Simulation summary

Crystal & Space group & Case & Theory & Result \\
\hline
orthorhombic Ga₃AlBAs₅ & Imm2, no. 44 & substitutional Sn impurity at the Al site, 1-in-5 replacement & hybrid DFT (HSE06) & computed gap between filled and empty levels 0.000 eV \\
monoclinic SnGe₂Si₄ & C2, no. 5 & substitutional Al impurity at the Si site (site 2 of 8), 1-in-16 replacement & hybrid DFT (HSE06) & computed gap between filled and empty levels 0.000 eV \\
monoclinic Cs₂Li₃Br₅ & C2/m, no. 12 & substitutional Te impurity at the Br site (4-fold site), 1-in-15 replacement & CAM-B3LYP & computed gap between filled and empty levels 4.553 eV; net spin moment of the cell 1 μB; largest spin moment on one atom 0.553 μB \\
trigonal Sr₃Mg₂Cu₂As₄ & P-3m1, no. 164 & substitutional In impurity at the Mg site, x_In = 25% & rev-vdW-DF2 & computed gap between filled and empty levels 0.000 eV \\
monoclinic Co₃C₂Se₂O₁₀ & C2/m, no. 12 & substitutional Ir impurity at the Co site (site 1 of 2), 1-in-6 replacement & DFT (PBEsol) & computed gap between filled and empty levels 0.000 eV \\
monoclinic PtPdTe₂Se₂ & Pc, no. 7 & substitutional I impurity at the Te site (next to 1 Pd, 2 Pt and 1 Se), 1-in-8 replacement & hybrid DFT (HSE06) & computed gap between filled and empty levels 0.000 eV \\
tetragonal Mg₂CdZnS₄ & I-42m, no. 121 & substitutional Bi impurity at the Cd site, 1-in-4 replacement & DFT (PBEsol) & computed gap between filled and empty levels 0.000 eV \\
trigonal Hf₄ZrS₂Se₈ & P3m1, no. 156 & neutral Se vacancy (site 6 of 8), periodic cell with 45 atoms & r2SCAN+D3(BJ) & computed gap between filled and empty levels 0.000 eV \\